Computed values

According to rev-vdW-DF2, an ordered monolayer of the carboxylic acid C13H26O2 (R-COOH → RCOO* + H*, R = dodecyl, H* on a surface anion) on bare (110) surface of RuO2 (remark: not checked against measurements; r2SCAN+rVV10's magnetism here may be an artefact; a small difference, which magnifies errors; at one density or more, not every molecule is bonded to the surface; at one density or more, protons moved, so the layer isn't quite the equation's product; at one density or more, without spin, though the layer may be magnetic) has a reaction energy per added molecule (on going from 3.40 to 5.10 per nm², negative if favourable) of -1.7 eV.

According to optB88-vdW on rev-vdW-DF2 geometries, an ordered monolayer of the sulfonic acid C10H5F17O3S (R-SO3H → RSO3* + ½ H2, R = 1H,1H,2H,2H-perfluorodecyl) on (111) face of bare platinum (remark: not checked against measurements; a small difference, which magnifies errors) has a reaction energy per added molecule (on going from 2.50 to 3.00 per nm², negative if favourable) of -2.3 eV.

At the optB88-vdW on rev-vdW-DF2 geometries level, an ordered monolayer of the thiol C18H38S (R-SH → RS* + H*, R = octadecyl, H* on a surface anion) on bare tetragonal SrTiO3(001), SrO-ended (remark: not checked against measurements; a small difference, which magnifies errors; at one density or more, protons moved, so the layer isn't quite the equation's product) shows a reaction energy per added molecule (on going from 3.30 to 4.95 per nm², negative if favourable) of -3.0 eV.

According to rev-vdW-DF2, an ordered monolayer of the carboxylic acid C5H10O2 (R-COOH → RCOO* + ½ H2, R = butyl) on bare Cu(110) (remark: not checked against measurements; a thicker slab binds a little more weakly; a small difference, which magnifies errors) has a reaction energy per added molecule (on going from 3.72 to 4.46 per nm², negative if favourable) of -1.6 eV and a reaction energy per added molecule (on going from 4.46 to 5.58 per nm², negative if favourable) of -1.1 eV.

According to BEEF-vdW on rev-vdW-DF2 geometries, an ordered monolayer of the phosphonic acid C8H19O3P (R-PO(OH)2 → RPO3H* + ½ H2, R = octyl) on (10-10) face of bare ruthenium (remark: not checked against measurements; a small difference, which magnifies errors) has a reaction energy per added molecule (on going from 3.49 to 4.36 per nm², negative if favourable) of -3.1 eV.

At the optB88-vdW on rev-vdW-DF2 geometries level, an ordered monolayer of the alcohol C10H5F17O (R-OH → RO* + ½ H2, R = 1H,1H,2H,2H-perfluorodecyl) on bare Mo(110) (remark: not checked against measurements; a small difference, which magnifies errors) shows a reaction energy per added molecule (on going from 2.38 to 2.86 per nm², negative if favourable) of -3.3 eV and a reaction energy per added molecule (on going from 2.86 to 3.58 per nm², negative if favourable) of -2.8 eV.

At the optB88-vdW on rev-vdW-DF2 geometries level, an ordered monolayer of the thiol C11H24OS (R-SH → RS* + ½ H2, R = 11-hydroxyundecyl) on (111) face of bare aluminum (remark: not checked against measurements; a thicker slab binds a little more weakly; a small difference, which magnifies errors) shows a reaction energy per added molecule (on going from 3.63 to 4.15 per nm², negative if favourable) of -2.5 eV and a reaction energy per added molecule (on going from 4.15 to 4.84 per nm², negative if favourable) of -2.3 eV.

At the rev-vdW-DF2 level, an ordered monolayer of the sulfonic acid C18H38O3S (R-SO3H → RSO3* + H*, R = octadecyl, H* on a surface anion) on bare (10-10) surface of GaN (remark: not checked against measurements; a small difference, which magnifies errors) shows a reaction energy per added molecule (on going from 2.43 to 3.04 per nm², negative if favourable) of -5.4 eV and a reaction energy per added molecule (on going from 3.04 to 4.06 per nm², negative if favourable) of -4.1 eV.

At the r2SCAN+rVV10 on rev-vdW-DF2 geometries level, an ordered monolayer of the thiol C12H26S (R-SH → RS* + ½ H2, R = dodecyl) on bare CoSi2(111), ending in a Si-Co-Si trilayer (remark: not checked against measurements; a small difference, which magnifies errors) shows a reaction energy per added molecule (on going from 3.28 to 4.10 per nm², negative if favourable) of -2.5 eV and a reaction energy per added molecule (on going from 4.10 to 5.47 per nm², negative if favourable) of 1.2 eV.

According to optB88-vdW on rev-vdW-DF2 geometries, an ordered monolayer of the sulfonic acid C6H6O3S (R-SO3H → RSO3* + ½ H2, R = phenyl) on bare Co(0001) (remark: not checked against measurements; a small difference, which magnifies errors) has a reaction energy per added molecule (on going from 3.17 to 3.81 per nm², negative if favourable) of -1.9 eV and a reaction energy per added molecule (on going from 3.81 to 4.76 per nm², negative if favourable) of -2.0 eV.

At the rev-vdW-DF2 level, an ordered monolayer of the carboxylic acid C7H6O2 (R-COOH → RCOO* + ½ H2, R = phenyl) on bare (100) surface of ZrN (remark: not checked against measurements; a small difference, which magnifies errors) shows a reaction energy per added molecule (on going from 3.18 to 3.82 per nm², negative if favourable) of -3.7 eV and a reaction energy per added molecule (on going from 3.82 to 4.77 per nm², negative if favourable) of -3.5 eV.

According to BEEF-vdW on rev-vdW-DF2 geometries, an ordered monolayer of the alcohol C4H10O (R-OH → RO* + H*, R = butyl, H* on a surface anion) on bare rutile GeO2(110) (remark: not checked against measurements; sensitive to the slab's thickness; a small difference, which magnifies errors; at one density or more, protons moved, so the layer isn't quite the equation's product) has a reaction energy per added molecule (on going from 2.80 to 3.74 per nm², negative if favourable) of -1.1 eV and a reaction energy per added molecule (on going from 3.74 to 4.20 per nm², negative if favourable) of 0.3 eV.

According to optB88-vdW on rev-vdW-DF2 geometries, an ordered monolayer of the sulfonic acid C18H38O3S (R-SO3H → RSO3* + ½ H2, R = octadecyl) on (111) face of bare rhodium (remark: not checked against measurements; a small difference, which magnifies errors) has a reaction energy per added molecule (on going from 3.22 to 4.02 per nm², negative if favourable) of -3.7 eV and a reaction energy per added molecule (on going from 4.02 to 4.60 per nm², negative if favourable) of -3.6 eV.

At the r2SCAN+rVV10 on rev-vdW-DF2 geometries level, an ordered monolayer of the thiol C6H6S (R-SH → RS* + H*, R = phenyl, H* on a surface anion) on clean anatase TiO2(101) surface (remark: not checked against measurements; a small difference, which magnifies errors; at one density or more, not every molecule is bonded to the surface; at one density or more, protons moved, so the layer isn't quite the equation's product) shows a reaction energy per added molecule (on going from 3.45 to 5.17 per nm², negative if favourable) of -0.4 eV.

At the BEEF-vdW on rev-vdW-DF2 geometries level, an ordered monolayer of the amine C8H19N (R-NH2 → RNH2*, R = octyl) on clean β-Mo2N(001) (remark: not checked against measurements; r2SCAN+rVV10's magnetism here may be an artefact; the uncoated surface has a lower, rebuilt form; a small difference, which magnifies errors) shows a reaction energy per added molecule (on going from 3.69 to 5.54 per nm², negative if favourable) of -0.9 eV.

At the BEEF-vdW on rev-vdW-DF2 geometries level, an ordered monolayer of the phosphonic acid C11H23O3P (R-PO(OH)2 → RPO3H* + H*, R = undec-10-enyl, H* on a surface anion) on bare (10-10) surface of AlN (remark: not checked against measurements; a small difference, which magnifies errors; at one density or more, protons moved, so the layer isn't quite the equation's product) shows a reaction energy per added molecule (on going from 2.59 to 3.24 per nm², negative if favourable) of -7.1 eV.